Simulation summary

Pt7Ag2 in P-31m was studied in r2SCAN+SOC, where its density of states within about 0.2 eV of the Fermi level equals 1.027 states/eV per atom.
Within DFT-LDA, a (010)-oriented surface of Cu2NiTi in P2_1/m (5.6 Å thick film) is found to have a density of states within about 0.2 eV of the Fermi level of 0.873 states/eV per atom.
A (101)-oriented surface of ZnPt5Ti4 in P4/mmm (11.1 Å thick film) was studied in r2SCAN meta-GGA, where its density of states within about 0.2 eV of the Fermi level equals 0.745 states/eV per atom.
Within r2SCAN meta-GGA, a (111) film of CoPt3 (about 11 Å thick, with Ti for the outermost Co) is found to have a density of states within about 0.2 eV of the Fermi level of 0.973 states/eV per atom, a spin polarisation near the Fermi level of -3.66 % and a largest spin moment on one atom of 2.330 μB.